Simulation summary

Gd1 Pt5 Sb1(10$\bar{1}$1) in R$\bar{3}$, #148 by r²SCAN → γ$_{surf}$ 1.34 J/m^2
Ca3 Ge2 Ni6 in Im$\bar{3}$m, #229 by r²SCAN (remark: the magnetic order is undecided) → maximum magnetic moment on an individual atom 0.03 μB, μ_0M_s 0.03 T, abs((N_↑ − N_↓)/(N_↑ + N_↓)) at E$_F$ 4 %
CoAl15Ge16O48 in P312 by r²SCAN → B$_0$ 146 GPa
O5 Sc4(130) in I4/m, #87 by r²SCAN → vacuum work function 2.22 eV
C2 Nb2 V1 in C2/m, #12 by r²SCAN → volume per atom 12.2 Å³ per atom
Co5 Ga4 Mn1(0001) in R$\bar{3}$m, #166 by r²SCAN → vacuum work function 4.69 eV
Ag1 Cu9 in Pmmm, #47 by r²SCAN → ρ 9.36 g/cc, signed distance to the hull of all other phases (positive above) 42 meV per atom, crystal binding energy relative to isolated atoms 3.75 eV/atom, total DOS at the Fermi energy 0.28 per eV per atom
LaSbS3 in P212121 by r²SCAN → ρ 4.82 g/cc, signed distance to the hull of all other phases (positive above) 24 meV per atom, crystal binding energy relative to isolated atoms 4.46 eV/atom
Cd11 Mg4 Sn1 Te16 in I$\bar{4}$2m, #121 by HSEsol → volume per atom 34.3 Å³ per atom
As2 Fe1 V1 in Pmc2$_1$, #26 by r²SCAN → ρ 6.87 g/cc, signed distance to the hull of all other phases (positive above) 37 meV per atom, crystal binding energy relative to isolated atoms 4.11 eV/atom, total DOS at the Fermi energy 0.40 per eV per atom
Na3MoN3 in Cc by r²SCAN → ρ 3.26 g/cc, signed distance to the hull of all other phases (positive above) -57 meV per atom, crystal binding energy relative to isolated atoms 3.86 eV/atom
Ag1 In1 Te4 Zn2(102) in I$\bar{4}$2m, #121, slab: large by the study of adsorption in HSE06 (starting from r²SCAN+rVV10's structures) → E$_{ads}$ of CO (HSE06) -0.17 eV